We ran r²SCAN on Co2Ir3 (space group R-3m) and found that its N(EF) with SOC is 1.02 per eV per atom and its cohesive energy with SOC is 5.65 eV atom⁻¹. We ran r²SCAN on Sr2Rh3PdSb4 (space group P-4m2) and found that its N(EF) with SOC is 0.51 per eV per atom.